Calculated properties

1. monoclinic HfO2 (P2_1/c, no. 14), Ba-Ta pair (Ba(Hf)–Ta(Hf)), charge -2, spin 1/2, about C1 symmetry, nucleus: Ba with 7 O at 2.36 to 2.59 Å, part of the defect, 3.35 Å from the atom with the most spin: DD-PBE0 on HSE06 geometries net spin on the atom (in its Voronoi cell) 0.001 electrons
2. clean (110) surface of tungsten, N atom (bonded to 2 C and Sn; one of 2 alike) of intact adsorbed Sn(NMe2)4, surface coverage 0.88 nm⁻²: r2SCAN ΔSCF on r2SCAN+rVV10 geometries (remark: its lab check passed, but had no case like this; at best metastable, as a reacted form is lower) core-level N 1s binding energy (from the Fermi level, calibrated to one measured line) 397.55 eV